First-principles data

## YPS4 [I41/acd], interstitial S
r2SCAN with HSE06 band edges results
remark: further charges may be stable
transition level above valence band (+2/0): 0.88 eV
transition level below conduction band (+2/0): 2.33 eV
transition level above valence band (0/-2): 2.50 eV
transition level below conduction band (0/-2): 0.70 eV

## germanium disulphide [I-42d, #122], S vacancy
r2SCAN with HSE06 band edges results
zero phonon line (hole capture at charge -1): 2.28 eV
relaxation energy (hole capture at charge -1): 0.59 eV
mean phonon energy (hole capture at charge -1): 27 meV
lower bound on the Huang Rhys factor (hole capture at charge -1): 22.3
classical barrier to nonradiative capture (hole capture at charge -1): 1.20 eV
emission peak if radiative (hole capture at charge -1): 1.69 eV